Computed values

| Compound | Space group | Method | Result |
|---|---|---|---|
| N₃O₂Zr₈ | C2/m | r2SCAN meta-GGA | interband imaginary permittivity ε″ at 3 eV 12; interband imaginary permittivity ε″ at 5 eV 8.0 |
| CaZrZn | I4/mmm | r2SCAN meta-GGA | interband imaginary permittivity ε″ at 3 eV 6.9; interband imaginary permittivity ε″ at 5 eV 5.4 |
| copper hafnium tin sulfide CuHfSnS₃ | Pmma | r2SCAN+rVV10 | interband imaginary permittivity ε″ at 3 eV 12; interband imaginary permittivity ε″ at 5 eV 7.2 |
| CaGeOSr₂ | P4/mmm | r2SCAN meta-GGA | interband imaginary permittivity ε″ at 3 eV 11; interband imaginary permittivity ε″ at 5 eV 3.5 |
| strontium silver indium antimonide Sr₂Ag₃InSb₄ | P4̄m2 | r2SCAN+rVV10 | interband imaginary permittivity ε″ at 3 eV 15; interband imaginary permittivity ε″ at 5 eV 5.9 |
| calcium rhodium iridium phosphide Ca₂RhIr₃P₄ | P4̄m2 | r2SCAN meta-GGA | interband imaginary permittivity ε″ at 3 eV 9.3; interband imaginary permittivity ε″ at 5 eV 7.1 |
| WNi₂Pt₆ intermetallic | C2/m | r2SCAN meta-GGA | interband imaginary permittivity ε″ at 0.5 eV 139; interband imaginary permittivity ε″ at 0.75 eV 107; interband imaginary permittivity ε″ at 1 eV 84; interband imaginary permittivity ε″ at 1.25 eV 57; interband imaginary permittivity ε″ at 1.5 eV 48; interband imaginary permittivity ε″ at 2 eV 35 |
| Y₃Rh₅Ga₂ intermetallic | P4/mbm | r2SCAN meta-GGA | interband imaginary permittivity ε″ at 0.5 eV 73; interband imaginary permittivity ε″ at 0.75 eV 39; interband imaginary permittivity ε″ at 1 eV 31; interband imaginary permittivity ε″ at 1.25 eV 25; interband imaginary permittivity ε″ at 1.5 eV 18; interband imaginary permittivity ε″ at 2 eV 16 |
| Y₂Ag₃Sn intermetallic | Fmmm | r2SCAN meta-GGA | interband imaginary permittivity ε″ at 3 eV 8.1; interband imaginary permittivity ε″ at 5 eV 7.4 |
| Hf₅ZnSn₃ intermetallic | P6₃/mcm | r2SCAN meta-GGA | interband imaginary permittivity ε″ at 0.5 eV 60; interband imaginary permittivity ε″ at 0.75 eV 30; interband imaginary permittivity ε″ at 1 eV 19; interband imaginary permittivity ε″ at 1.25 eV 21; interband imaginary permittivity ε″ at 1.5 eV 21; interband imaginary permittivity ε″ at 2 eV 16 |
| WTcIr₂ intermetallic | Cmcm | r2SCAN meta-GGA | interband imaginary permittivity ε″ at 3 eV 37; interband imaginary permittivity ε″ at 5 eV 15 |
| Y₆Ni₂Ag intermetallic | Immm | r2SCAN meta-GGA | interband imaginary permittivity ε″ at 0.5 eV 60; interband imaginary permittivity ε″ at 0.75 eV 47; interband imaginary permittivity ε″ at 1 eV 37; interband imaginary permittivity ε″ at 1.25 eV 31; interband imaginary permittivity ε″ at 1.5 eV 25; interband imaginary permittivity ε″ at 2 eV 17 |
| magnesium palladium boride MgPd₃B | P4/mbm | r2SCAN meta-GGA | interband imaginary permittivity ε″ at 3 eV 11; interband imaginary permittivity ε″ at 5 eV 5.7 |
| CaSc2Se3 | Immm | r2SCAN meta-GGA | interband imaginary permittivity ε″ at 3 eV 1.4; interband imaginary permittivity ε″ at 5 eV 7.4 |
| samarium cobalt boride SmCo₂B₂ | I4/mmm | r2SCAN meta-GGA | interband imaginary permittivity ε″ at 3 eV 8.7; interband imaginary permittivity ε″ at 5 eV 7.8 |
| thorium tungsten boride ThWB₄ | Cmmm | r2SCAN meta-GGA | interband imaginary permittivity ε″ at 0.5 eV 38; interband imaginary permittivity ε″ at 0.75 eV 24; interband imaginary permittivity ε″ at 1 eV 16; interband imaginary permittivity ε″ at 1.25 eV 18; interband imaginary permittivity ε″ at 1.5 eV 22; interband imaginary permittivity ε″ at 2 eV 16 |
| scandium platinum antimonide Sc₆PtSb₂ | P6̄2m | r2SCAN meta-GGA | interband imaginary permittivity ε″ at 0.5 eV 40; interband imaginary permittivity ε″ at 0.75 eV 27; interband imaginary permittivity ε″ at 1 eV 26; interband imaginary permittivity ε″ at 1.25 eV 27; interband imaginary permittivity ε″ at 1.5 eV 23; interband imaginary permittivity ε″ at 2 eV 12 |
| aluminum germanide AlGe | P1̄ | r2SCAN meta-GGA | interband imaginary permittivity ε″ at 3 eV 27; interband imaginary permittivity ε″ at 5 eV 8.7 |
| InGa₂Al₂ intermetallic | C2/m | r2SCAN meta-GGA | interband imaginary permittivity ε″ at 3 eV 15; interband imaginary permittivity ε″ at 5 eV 2.4 |
| titanium tantalum silicide TiTa₂Si₆ | C222 | r2SCAN meta-GGA | interband imaginary permittivity ε″ at 0.5 eV 47; interband imaginary permittivity ε″ at 0.75 eV 22; interband imaginary permittivity ε″ at 1 eV 18; interband imaginary permittivity ε″ at 1.25 eV 16; interband imaginary permittivity ε″ at 1.5 eV 16; interband imaginary permittivity ε″ at 2 eV 16 |
| calcium rhodium iridium silicide Ca₂RhIrSi₂ | Ibam | r2SCAN meta-GGA | interband imaginary permittivity ε″ at 3 eV 7.5; interband imaginary permittivity ε″ at 5 eV 5.6 |
| YHf₃Rh₄ intermetallic | R3̄m | r2SCAN meta-GGA | interband imaginary permittivity ε″ at 0.5 eV 67; interband imaginary permittivity ε″ at 0.75 eV 65; interband imaginary permittivity ε″ at 1 eV 39; interband imaginary permittivity ε″ at 1.25 eV 27; interband imaginary permittivity ε″ at 1.5 eV 23; interband imaginary permittivity ε″ at 2 eV 16 |
| BaPd2Sb | Pmmn | r2SCAN+rVV10 | interband imaginary permittivity ε″ at 3 eV 6.2; interband imaginary permittivity ε″ at 5 eV 7.2 |
| SrCu₂Zn intermetallic | R3m | r2SCAN meta-GGA | interband imaginary permittivity ε″ at 0.5 eV 61; interband imaginary permittivity ε″ at 0.75 eV 35; interband imaginary permittivity ε″ at 1 eV 24; interband imaginary permittivity ε″ at 1.25 eV 16; interband imaginary permittivity ε″ at 1.5 eV 8.6; interband imaginary permittivity ε″ at 2 eV 4.9 |